{"compound": "4H-SiC", "space_group": "P63mc", "system": "N on C's site next to S on C's site, 4H polytype, charge +1, Cs symmetry, atom: the defect's N, with 4 Si as neighbours", "method": "r²SCAN", "Einstein wavenumber ν̃_E in the stiffest direction with the remaining atoms held fixed [cm^-1]": 684, "single-atom vibrational frequency along the axis of intermediate stiffness with all other atoms frozen [cm^-1]": 615, "lowest principal Einstein frequency of the atom with the rest of the lattice held fixed [cm^-1]": 429}
{"compound": "diamond cubic Si", "space_group": "Fd-3m", "system": "interstitial N, charge +1, C2v symmetry, atom: the defect's N, with 3 Si as neighbours", "method": "r²SCAN", "Einstein wavenumber ν̃_E in the stiffest direction with the remaining atoms held fixed [cm^-1]": 755, "single-atom vibrational frequency along the axis of intermediate stiffness with all other atoms frozen [cm^-1]": 730, "lowest principal Einstein frequency of the atom with the rest of the lattice held fixed [cm^-1]": 263}
{"compound": "low quartz (SiO₂)", "system": "(B_Si–C_Si) defect complex, charge 0, C1 symmetry, atom: the defect's B, with 3 O as neighbours", "method": "r²SCAN", "Einstein wavenumber ν̃_E in the stiffest direction with the remaining atoms held fixed [cm^-1]": 1144, "single-atom vibrational frequency along the axis of intermediate stiffness with all other atoms frozen [cm^-1]": 1106, "lowest principal Einstein frequency of the atom with the rest of the lattice held fixed [cm^-1]": 576}
{"compound": "monoclinic HfO2", "space_group": "P21/c", "system": "Si on Hf's site next to interstitial O, charge +1, at a 3-fold site of O, C1 symmetry, atom: the defect's O, with 1 O, 1 Si and 1 Hf as neighbours", "method": "r²SCAN", "Einstein wavenumber ν̃_E in the stiffest direction with the remaining atoms held fixed [cm^-1]": 775, "single-atom vibrational frequency along the axis of intermediate stiffness with all other atoms frozen [cm^-1]": 506, "lowest principal Einstein frequency of the atom with the rest of the lattice held fixed [cm^-1]": 266}
{"compound": "beta-Si3N4", "space_group": "P63/m", "system": "C on Si's site next to a vacancy of N, charge -2, C1 symmetry, atom: the defect's C, with 2 N and 1 Si as neighbours", "method": "RPBE at r2SCAN's lattice", "remark": "further local modes may be missing", "Einstein wavenumber ν̃_E in the stiffest direction with the remaining atoms held fixed [cm^-1]": 866}
{"compound": "α-Al₂O₃", "system": "(C_O–Hᵢ) defect complex, charge 0, C1 symmetry, atom: the defect's H, with 1 C and 1 Al as neighbours", "method": "r²SCAN", "Einstein wavenumber ν̃_E in the stiffest direction with the remaining atoms held fixed [cm^-1]": 3043, "single-atom vibrational frequency along the axis of intermediate stiffness with all other atoms frozen [cm^-1]": 1162, "lowest principal Einstein frequency of the atom with the rest of the lattice held fixed [cm^-1]": 524}
{"compound": "Si₂N₂O", "space_group": "Cmc2₁, No. 36", "system": "(N_O–O_N) defect complex, charge -2, C1 symmetry, atom: the defect's O, with 2 Si as neighbours", "method": "PBEsol at r2SCAN's lattice", "remark": "the structure may be metastable in r2SCAN", "Einstein wavenumber ν̃_E in the stiffest direction with the remaining atoms held fixed [cm^-1]": 546}